Task: estimate the HSE06 + SOC result for hole transport in trirutile magnesium antimonate.
Answer: thermopower at 900 K for a doping level of 1e+18 cm⁻³ 697 uV/K, thermopower at 900 K for a doping level of 1e+19 cm⁻³ 499 uV/K, thermopower at 900 K for a doping level of 1e+20 cm⁻³ 304 uV/K and thermopower at 900 K for a doping level of 1e+21 cm⁻³ 133 uV/K

Task: estimate the r²SCAN + SOC result for free carriers (electrons) in Bi(SO4)F (space group C2/m, monoclinic).
Answer: thermopower at 900 K for a doping level of 1e+18 cm⁻³ -729 uV/K, thermopower at 900 K for a doping level of 1e+19 cm⁻³ -530 uV/K, thermopower at 900 K for a doping level of 1e+20 cm⁻³ -334 uV/K and thermopower at 900 K for a doping level of 1e+21 cm⁻³ -156 uV/K

Task: estimate the r²SCAN + SOC result for hole transport in SrSnOTe (space group Pnma, orthorhombic).
Answer: thermopower at 900 K for a doping level of 1e+18 cm⁻³ 604 uV/K, thermopower at 900 K for a doping level of 1e+19 cm⁻³ 413 uV/K, thermopower at 900 K for a doping level of 1e+20 cm⁻³ 222 uV/K and thermopower at 900 K for a doping level of 1e+21 cm⁻³ 64 uV/K

Task: estimate the HSE06 + SOC result for electrons in HfS2 (space group P21/m).
Answer: thermopower at 900 K for a doping level of 1e+18 cm⁻³ -613 uV/K, thermopower at 900 K for a doping level of 1e+19 cm⁻³ -416 uV/K, thermopower at 900 K for a doping level of 1e+20 cm⁻³ -237 uV/K and thermopower at 900 K for a doping level of 1e+21 cm⁻³ -125 uV/K

Task: estimate the r²SCAN + SOC result for electrons in Zn8Se7S (space group F-43m).
Answer: thermopower at 900 K for a doping level of 1e+18 cm⁻³ -388 uV/K, thermopower at 900 K for a doping level of 1e+19 cm⁻³ -201 uV/K and thermopower at 900 K for a doping level of 1e+20 cm⁻³ -70 uV/K

Task: estimate the r²SCAN + SOC result for free carriers (electrons) in SrGe(PO4)2 (space group C2/c, monoclinic).
Answer: thermopower at 900 K for a doping level of 1e+18 cm⁻³ -616 uV/K, thermopower at 900 K for a doping level of 1e+19 cm⁻³ -419 uV/K, thermopower at 900 K for a doping level of 1e+20 cm⁻³ -235 uV/K and thermopower at 900 K for a doping level of 1e+21 cm⁻³ -114 uV/K

Task: estimate the r²SCAN + SOC result for hole transport in Mg3WN4 (space group Pmn21, orthorhombic).
Answer: thermopower at 900 K for a doping level of 1e+18 cm⁻³ 853 uV/K, thermopower at 900 K for a doping level of 1e+19 cm⁻³ 655 uV/K, thermopower at 900 K for a doping level of 1e+20 cm⁻³ 457 uV/K and thermopower at 900 K for a doping level of 1e+21 cm⁻³ 262 uV/K

Q: What does r²SCAN + SOC give for electrons in AgScSeS (space group R3m) (remark: The undoped crystal's own electrons and holes change the coefficient by 10 μV/K or more up to 10¹⁸ per cm³ at 900 K, and the second set's often at heavier doping and lower temperature too. Those values hang on the gap, and on giving electrons and holes the same relaxation time. r2SCAN usually makes a gap too narrow. HSE06 gives these bands a gap of 1.82 eV)?
A: The thermopower at 900 K for a doping level of 1e+18 cm⁻³ is -738 uV/K, the thermopower at 900 K for a doping level of 1e+19 cm⁻³ is -551 uV/K, the thermopower at 900 K for a doping level of 1e+20 cm⁻³ is -354 uV/K and the thermopower at 900 K for a doping level of 1e+21 cm⁻³ is -167 uV/K.